{"compound": "ordered Hf0.6Zr0.4N", "space_group": "R-3m", "method": "DFT-r2SCAN", "DOS near EF (about ±0.4 eV) [states/eV per atom]": 0.302}
{"compound": "Hf2W2AlC3", "space_group": "P-3m1", "system": "neutral missing Al atom, 48-atom supercell", "method": "DFT-r2SCAN", "DOS near EF (about ±0.4 eV) [states/eV per atom]": 0.339}
{"compound": "InLiO", "space_group": "P4/mmm", "system": "Co at the Li position, 12.5% Co doping", "method": "DFT (LDA)", "DOS near EF (about ±0.4 eV) [states/eV per atom]": 0.305, "electron spin polarization in an energy window around EF [%]": -45.91, "net spin magnetic moment per cell [μ_B]": 1.369, "max. atomic spin moment ms [μ_B]": 1.174}
{"compound": "Ni3Fe", "space_group": "Cmmm", "system": "Cu at the Ni position (next to 2 Fe and 10 Ni), 16.7% Cu doping", "method": "DFT-PBEsol", "DOS near EF (about ±0.4 eV) [states/eV per atom]": 1.014, "electron spin polarization in an energy window around EF [%]": -56.19, "net spin magnetic moment per cell [μ_B]": 8.13, "max. atomic spin moment ms [μ_B]": 2.671}